Computed values

We ran LAK on r²SCAN geometries on a Zn atom (neighbours O at 1.84, 1.86, 2.07 and 2.13 Å; nearest metal Zn at 3.13 Å; 2.41 Å from the defect) at interstitial H (charge +1; as a hydroxyl; nearest metals Zn at 2.4 Å, Zn at 2.5 Å, In at 2.7 Å, Ga at 3.5 Å and In at 3.6 Å) in a-InGaZnO4 (low density, 5.24 g/cc) (remark: such values missed their lab check; a learned potential made the glass) and found that its quadrupole coupling C_Q of ⁶⁷Zn is -34.1 MHz and its field-gradient asymmetry η is 0.43.

We ran transition-state theory on HSE06-D3(BJ)//r²SCAN+rVV10 on the reaction Ru(chd)(CO)3 → Ru(chd)(CO)2* + CO (Ru(chd)(CO)3 = tricarbonyl(1,3-cyclohexadiene)ruthenium) at a full inhibitor layer of butylphosphonic acid (bound by BuPO3H2 + OH* → PC4H10O3* + H2O; 3.4 per nm²) on amorphous SiO2 with 4.1 OH per nm² (1.45 nm² cell, gas at 10 Pa) (remark: not checked against measurements; from a constrained structure, not a true saddle; one patch of a glass that a learned potential made; the slab has a lower form; with estimated vibrations) and found that its log10 of the rate constant of the reaction from the adsorbed state in s⁻¹ (250 °C) is -27.9.

We ran harmonic transition-state theory on r²SCAN+rVV10//rev-vdW-DF2 on the reaction cyclo[C(C(C)(CH))CHCHC(CH2)CHCH]* → cyclo[C(CC)CHCHC(CH2)CHCH]* + CH* on Ru(0001) (remark: the same calculation in rev-vdW-DF2 missed its lab check on barriers) and found that its log10 of the forward rate constant in s⁻¹ (200 °C) is 3.9, its log10 of the forward rate constant in s⁻¹ (300 °C) is 5.6, its log10 of the forward rate constant in s⁻¹ (400 °C) is 6.8 and its log10 of the backward rate constant in s⁻¹ (300 °C, per site at unit coverages) is 2.1.

We ran optB88-vdW//r²SCAN+rVV10 on p-toluidine adsorbed on OH-terminated amorphous HfO2 (6.7 OH nm⁻²) (in-plane cell area 1.19 nm²) (remark: not checked against measurements; one patch of a glass that a learned potential made) and found that its molecular adsorption energy (negative if bound) is -1.57 eV.

We ran transition-state theory on HSE06-D3(BJ)//r²SCAN+rVV10 on the reaction [C3H7O]* + MoCl5 → Cl* + [C3H7O]MoCl4 at a full inhibitor layer of isopropanol (bound by iPrOH + OH* → C3H7O* + H2O; 3.6 per nm²), less one molecule per cell, on OH-terminated amorphous Al2O3 (7.2 OH nm⁻²) (surface cell area 1.11 nm², p = 10 Pa) (remark: not checked against measurements; an unconfirmed saddle; one patch of a glass that a learned potential made; the slab has a lower form; with estimated vibrations) and found that its Arrhenius activation energy of the reaction from the adsorbed state (400 °C) is 0.10 eV, its log10 of the rate constant of the reaction from the adsorbed state in s⁻¹ (400 °C) is 12.5, its log10 of the reverse rate constant in s⁻¹ (400 °C) is 6.8 and its log10 of the reaction probability per collision (400 °C) is -0.4.

We ran HSE06-D3(BJ)//r²SCAN+rVV10 on WCl5 adsorbed on a full inhibitor layer of acetic acid (bound by AcOH + NH2* → C2H3O2* + NH3; 4.3 per nm²) on amorphous Si3N4 film surface with NH2 and NH site densities of 4.3 and 4.3 nm⁻², respectively (in-plane cell area 1.16 nm²) (remark: not checked against measurements; one patch of a glass that a learned potential made; the slab has a lower form) and found that its molecular adsorption energy (negative if bound) is -1.04 eV.